First-principles data

At the a collision-limit estimate on r²SCAN-D4//PBE0-D3(BJ) level, the gas-phase reaction AlCl3(PMe3) → AlCl3 + PMe3 (remark: not checked against measurements) shows a log10 of the upper limit to the high-pressure-limit rate constant (s⁻¹) at 200 °C of 0.9, a log10 of the upper limit to the high-pressure-limit rate constant (s⁻¹) at 300 °C of 4.0 and a log10 of the upper limit to the high-pressure-limit rate constant (s⁻¹) at 400 °C of 6.1. According to B2GP-PLYP-D3(BJ)//ωB97X-D3(BJ), the gas-phase ion-pair formation e⁻ + YBr3 → YBr2⁺ + Br⁻ + e⁻ (remark: not checked against measurements) has a thermodynamic threshold energy at 0 K of 7.93 eV. According to GGA-PBEsol, Ce-doped orthorhombic Pbcn HfO2 with 6.25% of cation sites doped (+3% biaxial strain relative to the polar phase's (111) plane, lowest-energy orientation for this phase, one Hf30Ce2O64 SQS cell) (remark: not checked against measurements) has a shortest pseudocubic lattice parameter of 5.041 Å, a second-longest pseudocubic lattice parameter of 5.231 Å and a maximum pseudocubic lattice parameter of 5.571 Å. According to PBEsol + Boltzmann transport with a constant relaxation time, barium metal (Ba) [Fm-3m] (relaxed using the r2SCAN functional) (remark: the same calculation in r2SCAN missed its lab check on Hall coefficients for a constant mean free path; the lattice has imaginary phonons at 295 K in one or more functionals) has a normal Hall coefficient at 295 K (low field, negative for n-type conduction) of 26.8 ×10⁻¹⁰ m³/C. According to B2GP-PLYP-D3(BJ)//ωB97X-D3(BJ), the gas-phase dissociative ionization e⁻ + GeMe2(OMe) → GeMe2 + OCH3⁺ (rearranged) + 2 e⁻ (remark: not checked against measurements; a structure keeps a stray imaginary mode) has a thermodynamic threshold energy at 0 K of 9.90 eV. According to RPBE on r²SCAN+rVV10 geometries, a capacitor stack at 0 V (film: wurtzite AlN (0001), both electrodes: Zr-terminated ZrB2 (0001)) (8 cation layers, AlB2-type ZrB2 pseudomorphic to the film, single ferroelectric domain, abrupt junctions) (remark: the same calculation in r2SCAN+rVV10 missed its lab check; includes any change in the interface's bonding) has a Φ_n(P away from electrode) − Φ_n(P toward electrode) of -2.06 eV. At the r²SCAN + transition-state theory with a kT/h prefactor level, oxygen vacancy (V_O) close to the interface between amorphous HfO2 and amorphous In3GaZn2O8 (2.0 Å into the amorphous In3GaZn2O8 from interface 2, total charge +1, reaction: H in the O vacancy → the vacancy + H on a nearby anion) (remark: one path at one site in one model; may include a change elsewhere in the stack; an end point may not be fully relaxed; not checked against measurements) shows a log10 of the ZPE-corrected forward rate constant in s⁻¹ at 125 °C of -3.5, a log10 of the ZPE-corrected forward rate constant in s⁻¹ at 400 °C of 3.4, a log10 of the ZPE-corrected reverse rate constant in s⁻¹ at 125 °C of 0.1 and a log10 of the ZPE-corrected reverse rate constant in s⁻¹ at 400 °C of 5.5. According to ωB97M-V/SMD//B3LYP-D4, the aqueous oxidation of the Si-C bond of Si(OH)3-CH2SiH3 (a cluster model of SiC or SiCO) by peracetic acid (stepwise oxidation mechanism, 3 additional explicit waters, etchant concentration 1 mol/L) (remark: this method missed its lab check) has a reactant-complex free energy at 25 °C, referenced to the free reactants of 15.4 kJ mol⁻¹, a ΔG‡(TS1) vs. separated reactants (Si–O formation + H transfer, 25 °C) of 99.2 kJ mol⁻¹, a G(adduct intermediate) − G(separated reactants) at 25 °C of 54.9 kJ mol⁻¹ and a Gibbs free energy of the product complex relative to the separated reactants at 25 °C of -301.0 kJ mol⁻¹. According to ωB97M-V/SMD//B3LYP-D4 with no outer waters, the aqueous conversion of [Ti(C2H3O2)(OH)3(H2O)] (distorted octahedral, singlet, ligand bound by 2 carboxyl O) to [Ti(C2H3O2)(OH)3] (trigonal bipyramidal, singlet, ligand bound by 2 carboxyl O) (balanced by liquid water; ligand, in any protonation state: acetate) (remark: not checked against measurements) has a ΔG⦵ at 25 °C of 5.8 kJ mol⁻¹. At the transition-state theory with Eckart tunneling on r²SCAN-D4//ωB97X-D3(BJ) level, the reaction of SiBr4 with HCOOH to form SiBr3OCHO and HBr in the gas phase (remark: the same calculation in ωB97M-V missed its lab check on rates; part of the path wasn't followed, so the barrier may be higher) shows a log10 rate constant (cm3 molecule-1 s-1, 100 °C, high-P limit) of -23.9, a log10 rate constant (cm3 molecule-1 s-1, 200 °C, high-P limit) of -21.9, a log10 rate constant (cm3 molecule-1 s-1, 300 °C, high-P limit) of -20.6 and a log10 rate constant (cm3 molecule-1 s-1, 400 °C, high-P limit) of -19.7. At the r²SCAN level, Co on Zr's site in monoclinic ZrO2 [P21/c] (in its lowest form at each charge) (remark: the supercell may bias an open shell's anisotropy; not checked against measurements) shows a lowest eigenvalue of the elastic dipole tensor in charge state -1, with the Fermi level at the VBM (positive for lattice expansion) of -7.2 eV, a middle eigenvalue of the elastic dipole tensor, charge state -1, E_F at the valence band maximum (positive for lattice expansion) of -2.2 eV and a P_max(q = -1, E_F = E_VBM), largest eigenvalue of the elastic dipole tensor (positive = expansion) of -1.0 eV. At the HSE06 on r²SCAN geometries level, slip by 1/2[1-10] on (111) in Ge [Fd-3m] (in the shuffle set, under 3% tensile strain along the plane's normal, counting the work against that constant stress) (remark: not checked against measurements; the cell has little or no gap) shows an unstable stacking-fault energy, also relaxed sideways of 1480 mJ/m². At the r²SCAN+rVV10 level, the reaction Ti(NMe2)4 → C8H23N4Ti* + H* (by C-H scission; Ti(NMe2)4 = tetrakis(dimethylamido)titanium) on bare Mo(110) surface (surface cell area 1.12 nm²) (remark: this method missed its lab check on barriers) shows an E_a from the adsorbed state of 0.44 eV and an apparent barrier (transition state vs. separated reactants) of -3.09 eV. At the PBEsol on r²SCAN+rVV10 geometries level, a BaTiO3(001) thin-film capacitor (polar tetragonal P4mm phase) with Co-terminated CoAl(001) electrodes at zero bias (short circuit) (16 cation planes thick, ending in TiO2 below and BaO above, CsCl-type CoAl strained to fit the film, abrupt single-domain model, at the top electrode) (remark: the same calculation in r2SCAN+rVV10 missed its lab check; carriers spilled into the film in r2SCAN+rVV10, so barriers and fields reflect a pinned band edge, not the interface; sensitive to spin; includes any change in the interface's bonding) shows a Φ_n(P away from electrode) − Φ_n(P toward electrode) of 0.58 eV. At the r²SCAN+rVV10 level, oxygen-deficient monoclinic HfO2 (P21/c) with Al at a cation fraction of 12.5%, compensating vacancies at 3.12% of the oxygen positions and plane-by-plane dopant filling of contiguous cation planes normal to the polar cell's b axis (Hf28Al4O62 periodic cell, no epitaxial constraint, relaxed lattice) shows a calculated density of 9.354 g/cm^3 and an effective infrared-active mode frequency of 346 1/cm. At the r²SCAN+rVV10//rev-vdW-DF2 level, the Si-terminated ZrSi2(021) surface with an adsorbed CN layer (lattice constants c < a < b) (supercell area of 0.92 nm²) (remark: not checked against measurements; the surface itself rearranges; at best metastable in rev-vdW-DF2; lies above a mixture of thinner and denser layers in rev-vdW-DF2; may be far too high, as forms that rebuild the surface were set aside) shows an adlayer energy of formation normalized per adsorbate, 10.9 adsorbates per nm², reference gases CH4, NH3 and H2 of 2.85 eV and an adlayer energy of formation normalized per adsorbate, 14.2 adsorbates per nm², reference gases CH4, NH3 and H2 of 2.71 eV.